Q: What does LDA on r2SCAN+rVV10 geometries give for an unsupported 8-cation-layer HfO₂ (112) slab cleaved from the tetragonal P42/nmc phase (Miller indices referred to a 3.6 × 3.6 × 5.2 Å cell, 3 NH₃ adsorbed per 36 Å² surface cell on each side) (remark: not checked against measurements)?
A: The parent-crystal ΔE vs. bulk monoclinic (P21/c) is 114.6 meV per cation.

Q: What does LDA on r2SCAN+rVV10 geometries give for an unsupported 4-cation-layer Hf₀.₅Zr₀.₅O₂ (110) slab cleaved from the tetragonal P42/nmc phase (hkl for a 3.6 × 3.6 × 5.2 Å cell, Hf/Zr planes alternating, 2 × (O → 2 F) per face per 26 Å²) (remark: not checked against measurements)?
A: The parent-crystal ΔE vs. bulk monoclinic (P21/c) is 84.7 meV per cation.

Task: estimate the LDA on r2SCAN+rVV10 geometries result for a free-standing (111) film of 5 cation layers cut from polar orthorhombic (Pca21) ZrO2 (polar axis c, with 2 × (O replaced by 2 F) on each face per 46 Å² cell) (remark: not checked against measurements).
Answer: parent-crystal ΔE vs. bulk monoclinic (P21/c) 40.1 meV per cation